Calculated properties

Compound & Space group & System & Method & Remark & Result \\
\hline
trigonal indium manganese vanadium fluoride InMnVF$_6$ & P312 & neutral F interstitial, 27 atoms per supercell & r²SCAN+rVV10 & - & net spin magnetic moment per cell 20 μ_B; largest atomic spin magnetic moment 4.400 μ_B \\
ScIn6GaN8 & Pm & neutral In vacancy (site 5 of 6), 32-atom cell & DFT (LDA) & - & net spin magnetic moment per cell 3 μ_B; largest atomic spin magnetic moment 0.788 μ_B \\
orthorhombic lanthanum yttrium aluminum oxide LaYAl$_2$O$_6$ & Imm2 & neutral missing Al atom, 40 atoms per supercell & DFT-PBEsol & - & net spin magnetic moment per cell 2.999 μ_B; largest atomic spin magnetic moment 0.290 μ_B \\
monoclinic potassium lead hafnium selenide K$_2$PbHfSe$_4$ & P2/m & Hf-site Ta, 1 out of 4 & mTASK & - & net spin magnetic moment per cell 1 μ_B; largest atomic spin magnetic moment 0.880 μ_B \\
monoclinic tantalum telluride TaTe$_4$ & C2/c & Ta-site Mn, 1 out of 6 & DFT-PBEsol & doubtful: the moment doesn't fit the electron count, so bands are partly filled on this k-mesh & net spin magnetic moment per cell 3.449 μ_B; largest atomic spin magnetic moment 3.478 μ_B \\
monoclinic rubidium potassium gold antimonide RbKAuSb & P2$_1$/m & neutral missing K atom, 32 atoms per supercell & DFT (LDA) & doubtful & net spin magnetic moment per cell 0.495 μ_B; largest atomic spin magnetic moment 0.038 μ_B \\
monoclinic gallium aluminum phosphide Ga$_2$AlP$_3$ & Cc & neutral missing Al atom, 48 atoms per supercell & PBEsol+SOC & doubtful: the moment doesn't fit the electron count, so bands are partly filled on this k-mesh & net spin magnetic moment per cell 1.499 μ_B; largest atomic spin magnetic moment 0.233 μ_B; maximum magnitude of the site-projected orbital moment 0.001 μ_B \\
tetragonal magnesium aluminum oxide MgAl$_2$O$_4$ & I4$_1$/amd & Mg-site Pd, 1 out of 4 & vdW-DF-cx & - & net spin magnetic moment per cell 2 μ_B; largest atomic spin magnetic moment 1.232 μ_B \\
orthorhombic AsGaInSb & Pmm2 & neutral In on the As site (site 3 of 3), 24 atoms per supercell & DFT (r2SCAN) & doubtful & net spin magnetic moment per cell 0.296 μ_B; largest atomic spin magnetic moment 0.037 μ_B \\
tetragonal spinel Cu$_2$GeO$_4$ & - & Cu-site Zn, 1 out of 8 & hybrid DFT (HSE06) & not the ground state; doubtful: two programs disagree under PBEsol & net spin magnetic moment per cell 7 μ_B \\
tetragonal lanthanum iron aluminum oxide La$_2$FeAlO$_6$ & I4/m & Fe-site Ru, 1 out of 4 & AM05+U & not the ground state & net spin magnetic moment per cell 16 μ_B; largest atomic spin magnetic moment 4.237 μ_B \\
trigonal Al$_{4}$As$_{6}$GaIn & P3m1, no. 156 & neutral vacant gallium site (VGa), 48-atom cell & DFT (r2SCAN) & doubtful: the moment doesn't fit the electron count, so bands are partly filled on this k-mesh & net spin magnetic moment per cell 1.21 μ_B; largest atomic spin magnetic moment 0.353 μ_B \\
rhombohedral Cd$_3$Mg$_2$S$_4$Te & R3m & neutral missing Mg atom (next to 1 S and 3 Te), 40 atoms per supercell & DFT-PBEsol & doubtful & net spin magnetic moment per cell 0.222 μ_B; largest atomic spin magnetic moment 0.044 μ_B \\
rhombohedral As$_4$Ga$_7$P$_3$ & R3m & neutral missing As atom (site 2 of 4), 42 atoms per supercell & DFT (LDA) & doubtful & net spin magnetic moment per cell 0.002 μ_B; largest atomic spin magnetic moment 0.000 μ_B \\
cryolite-type F$_6$FeNa$_3$ & - & neutral missing F atom (site 1 of 3), 40 atoms per supercell & DFT-PBEsol & - & net spin magnetic moment per cell 19 μ_B; largest atomic spin magnetic moment 3.963 μ_B \\
zeta-Nb$_2$O$_5$ & - & Nb-site Gd, 1 out of 8 & DFT (r2SCAN) & - & net spin magnetic moment per cell 5 μ_B; largest atomic spin magnetic moment 6.732 μ_B \\
Ga2Al5As7 & Cm & neutral As interstitial, 42-atom cell & SOGGA & - & net spin magnetic moment per cell 1 μ_B; largest atomic spin magnetic moment 0.266 μ_B \\
rhombohedral thallium tantalum fluoride TlTaF$_6$ & R$\bar{3}$ & neutral missing Tl atom, 32 atoms per supercell & DFT-PBEsol & doubtful & net spin magnetic moment per cell 0.237 μ_B; largest atomic spin magnetic moment 0.027 μ_B \\
rhombohedral MnNa$_2$O$_6$Te & R3 & Mn-site Cr, 1 out of 4 & r²SCAN+rVV10 & - & net spin magnetic moment per cell 11 μ_B; largest atomic spin magnetic moment 2.632 μ_B \\
stannite CdCu$_2$Se$_4$Sn & I$\bar{4}$2m & Sn-site Ta, 1 out of 4 & DFT (r2SCAN) & doubtful: the moment doesn't fit the electron count, so bands are partly filled on this k-mesh & net spin magnetic moment per cell 0.555 μ_B; largest atomic spin magnetic moment 0.317 μ_B \\
6H-SZn & - & Zn-site Rh (site 2 of 3), 1 out of 18 & DFT-PBEsol & - & net spin magnetic moment per cell 2.999 μ_B; largest atomic spin magnetic moment 1.572 μ_B \\
monoclinic CoH$_6$K$_2$O$_8$P$_2$ & C2/m & O-site N (2-fold site), 1 out of 16 & DFT (r2SCAN) & - & net spin magnetic moment per cell 5 μ_B; largest atomic spin magnetic moment 2.665 μ_B \\
Ba3Au2Zn2As4 & P-3m1 & Mg substituting for Au, 1 in 6 & DFT-PBEsol & doubtful & net spin magnetic moment per cell 0.367 μ_B; largest atomic spin magnetic moment 0.007 μ_B \\
orthorhombic CoO$_{4}$SnZn & Imma, no. 74 & neutral vacant cobalt site (VCo), 28-atom cell & DFT (r2SCAN) & - & net spin magnetic moment per cell 11 μ_B; largest atomic spin magnetic moment 3.053 μ_B \\